| Formula | Symmetry | System | Method | Substitution energy [eV] |
|---|---|---|---|---|
| GaNY3 | R-3m | Si_Ga center, substitution level 1/7 | PET-OMAD-S (machine-learned potential) | 0.08 |